Calculated properties

compound & symmetry & method & result \\
\hline
Al₄SnSb₂Se & I-42m, #121 & HSE12s & electron band mass 0.19 mₑ \\
CuCd2GaS4 & Pmn21 & PET-OMat-S (machine-learned potential) & G_Hill 23.08 GPa; modulus of elasticity (Hill average) 61.54 GPa; Poisson's ratio (Voigt–Reuss–Hill average) 0.333; v_L (polycrystal) 4.524 km s⁻¹; S-wave velocity of the polycrystalline material 2.263 km s⁻¹; θ_D from the mean sound velocity 268.1 K \\